Q: What does transition-state theory on optB88-vdW//r2SCAN+rVV10 give for the reaction Mo(cht)(CO)3 → C10H7MoO3* + H* (by C-H scission; Mo(cht)(CO)3 = tricarbonyl(cycloheptatriene)molybdenum) at a full inhibitor layer of aniline (bound by aniline → C6H6N* + ½ H2; 2.0 per nm²) on bare (110) face of tungsten (in-plane cell area 1.48 nm², pressure of the gas 10 Pa) (remark: not checked against measurements; with estimated vibrations)?
A: The Arrhenius activation energy of the reaction from the adsorbed state (250 °C) is 0.20 eV, the log10 of the rate constant of the reaction from the adsorbed state in s⁻¹ (250 °C) is 11.2, the log10 of the reverse rate constant in s⁻¹ (250 °C) is 7.1 and the log10 of the reaction probability per collision (250 °C) is -0.1.

Q: What does optB88-vdW//rev-vdW-DF2 give for the reaction MoH2Cp2* → MoH2(cyclo[CCHCHCHCH])(Cp)* + H* on Mo/N-terminated β-Mo2N(001) (remark: this method puts whole depositions too far uphill)?
A: The reaction energy (each species adsorbed separately) is -0.23 eV.

Task: estimate the PBEsol result for Gd-doped tetragonal (P42/nmc) ZrO2 with Gd on 12.5% of cation sites and compensating vacancies on 3.12% of O sites (epitaxially strained to the (001) plane of the polar phase at -2% biaxial strain, in its own lowest-energy orientation, single Zr28Gd4O62 SQS) (remark: not checked against measurements).
Answer: shortest edge of the pseudocubic cell 4.997 Å, middle edge of the pseudocubic cell 5.173 Å and longest edge of the pseudocubic cell 5.177 Å

Task: estimate the r²SCAN result for a Zn atom (bonded to 4 O at 1.94 to 2.05 Å) in amorphous indium gallium zinc oxide with an atomic ratio of In:Ga:Zn = 1:1:4 (defect-free, melt-quenched sample 3) (remark: such values missed their lab check; a learned potential made the glass).
Answer: quadrupole coupling C_Q of ⁶⁷Zn -20.8 MHz and field-gradient asymmetry η 0.33

Task: estimate the r2SCAN+rVV10 result for ZnO (wurtzite), Li content 16.7% and Al content 16.7% of cation sites (cell and ions relaxed to zero stress, single Zn32Li8Al8O48 SQS cell).
Answer: mean Born effective charge of O (perpendicular to c) -1.95 e and mean Born effective charge of O (along c) -2.01 e

Q: What does transition-state theory on HSE06-D3(BJ)//r2SCAN+rVV10 give for the reaction [C2H2N3]* + Ru(EtCp)2 → EtCp* + [C2H2N3]Ru(EtCp) (Ru(EtCp)2 = bis(ethylcyclopentadienyl)ruthenium) at a full inhibitor layer of 1,2,4-triazole (bound by triazole + OH* → C2H2N3* + H2O; 3.4 per nm²) on amorphous SiO2 surface bearing 4.1 OH groups per nm² (in-plane cell area 1.45 nm², pressure of the gas 10 Pa) (remark: not checked against measurements; a higher saddle may lie on the way; from a constrained structure, not a true saddle; one patch of a glass that a learned potential made; the by-product is still bonded; the slab has a lower form; with estimated vibrations)?
A: The log10 of the net rate per site in s⁻¹, ignoring competing reactions (150 °C) is -35.1, the log10 of the net rate per site in s⁻¹, ignoring competing reactions (250 °C) is -29.0 and the log10 of the net rate per site in s⁻¹, ignoring competing reactions (350 °C) is -24.9.

Q: What does ωB97M-V//ωB97X-D3(BJ) give for the gas-phase DEA pathway of SeH(SiH3) with SeH⁻ as the ionic fragment and SiH3 as the neutral fragment (remark: not checked against measurements)?
A: The thermochemical threshold energy at 0 K is 1.14 eV.

Task: estimate the r²SCAN result for Mo6SbS8 (R-3).
Answer: lattice constant a (hexagonal axes) 9.252 Å and lattice constant c (hexagonal axes) 11.223 Å

Q: What does ωB97X-D3(BJ) give for gaseous ZnMe(SiH3) (name: methyl(silyl)zinc)?
A: The Hirshfeld charge on the Zn atom is 0.42 e, the Hirshfeld charge on the methyl ligand is -0.24 e and the Hirshfeld charge on the silyl ligand is -0.18 e.

Task: estimate the harmonic transition-state theory on optB88-vdW//rev-vdW-DF2 result for the reaction Al(C2H5)3* → Al(C2H5)2* + C2H5* on Al/Ni-terminated NiAl(110) precovered with 6.4 Cl per nm² (slab cell with a surface area of 0.94 nm²) (remark: the same calculation in rev-vdW-DF2 missed its lab check on clean surfaces' barriers; the layer rearranges into a higher form than its reference, and a lower one may exist; it may split as it lands; the search may have missed a lower arrangement of the layer; may be too fast, as any rise to the separated fragments isn't counted).
Answer: log10 of the forward rate constant in s⁻¹ (200 °C) 9.0, log10 of the forward rate constant in s⁻¹ (300 °C) 9.4 and log10 of the forward rate constant in s⁻¹ (400 °C) 9.8

Q: What does PBE0-D3(BJ)//ωB97X-D3(BJ) give for gaseous MoCpMe (name: (cyclopentadienyl)(methyl)molybdenum)?
A: The electronic energy of the quintet relative to the triplet is 0.29 eV.

Q: What does HSE06 give for interstitial W in 4H-SiC (P63mc) (4H polytype, charge +1, spin 1/2, about C3v symmetry, nucleus: C with 4 Si at 1.88 to 1.89 Å, 5.06 Å from the atom with the most spin, mean of 3 alike)?
A: The isotropic ¹³C hyperfine coupling a is 7.33 MHz, the axial ¹³C hyperfine coupling b (A∥ = a + 2b) is 0.56 MHz, the net spin on the atom (in its Voronoi cell) is 0.005 electrons, the net s spin on the atom (in its PAW sphere) is 0.001 electrons and the net p spin on the atom (in its PAW sphere) is 0.003 electrons.

Task: estimate the r2SCAN+rVV10 result for RuO4 adsorbed on a full inhibitor layer of benzotriazole (bound by benzotriazole → C6H4N3* + ½ H2; 5.0 per nm²) on pristine (100) surface of TiN (in-plane cell area 1.78 nm²) (remark: it binds more strongly between the inhibitors; the adsorbed precursor is ionized, so this holds only at about one per cell).
Answer: shortest distance from the molecule's O to an inhibitor's H 2.50 Å, height of the precursor's Ru above the undisturbed layer's top heavy atom 2.6 Å and net Bader charge of the adsorbed molecule -0.46 e

Task: estimate the r2SCAN+rVV10 result for the reaction Al(CH3)3(g) + H* → Al(CH3)2* + CH4(g) (exchange with a surface group; the molecule's C atom bonds to the surface group's H atom, and the rest of the molecule stays on the surface) at a surface N adatom on N-adatom 2×2 surface of AlN(0001), covered with H (in-plane supercell area 1.00 nm²) (remark: not checked against measurements).
Answer: activation barrier (from an intermediate) 1.52 eV, transition-state energy (relative to the separated reactants) -0.30 eV and reverse barrier (from an intermediate) 2.30 eV

Task: estimate the r2SCAN+rVV10 result for a shorted SrRuO3(001)/PbTiO3(001)/SrRuO3(001) MFM stack (tetragonal P4mm ferroelectric, SrO electrode termination) (17 cation planes thick, ending in TiO2, cubic perovskite SrRuO3 strained to fit the film, abrupt single-domain model, with Zr in place of all the outermost cations at its top interface, polarized away from the top interface) (remark: not checked against measurements; sensitive to spin; carriers spilled into the film in r2SCAN+rVV10, so barriers and fields reflect a pinned band edge, not the interface; sensitive to spin in the reference capacitor; carriers spilled into the film in r2SCAN+rVV10, so barriers and fields reflect a pinned band edge, not the interface in the reference capacitor).
Answer: shift of the top interface's electron barrier from the stoichiometric interface's -0.48 eV

Q: What does r2SCAN-D4//ωB97X-D3(BJ) give for the fragmentation of gaseous CoCl(OH) into CoCl and OH⁻ upon electron capture (remark: not checked against measurements)?
A: The thermochemical threshold energy at 0 K is 2.56 eV.